| Formula | Space group | System | Theory | Remark | Result |
|---|---|---|---|---|---|
| Mg<sub>3</sub>PAs | Pmm2, #25 | +3% isotropic strain within the (010) plane | GGA-PBEsol | without LO-TO splitting | highest zone-center phonon 347 cm⁻¹ |
| In8Te3Se3S2 | P3m1 | - | PET-OMat-S+D3(BJ) (machine-learned potential) | - | lowest optical phonon at the zone centre (negative if imaginary) 11.36 cm⁻¹ |
| hcp gold | P6<sub>3</sub>/mmc, #194 | - | SevenNet-l3i5 (machine-learned potential) | - | lowest optical phonon at the zone centre (negative if imaginary) 28.83 cm⁻¹ |
| CdHgZn<sub>2</sub>S<sub>4</sub> | P3m1, #156 | +2% isotropic strain within the (0001) plane | GGA-PBEsol | - | electron effective mass 0.10 electron masses |
| PbSn<sub>4</sub>S<sub>5</sub> | I4/mmm, #139 | +2% [110] uniaxial strain | GGA-PBEsol | - | energy relative to the unstrained cell 4.058 meV/atom; uniaxial stress, positive in tension 2.658 GPa |
| hexagonal ditantalum nitride | P-31m, #162 | - | LDA | - | density of states within about 0.2 eV of the Fermi level 0.341 states/eV per atom |
| CsCuI3 | P63/mmc | on the lattice of CsMnI3 | LDA | - | calculated band gap 0.0 eV |
| tetragonal hafnia | - | - | PBEsol+SOC | - | lowest optical phonon at the zone centre (negative if imaginary) 73.97 cm⁻¹ |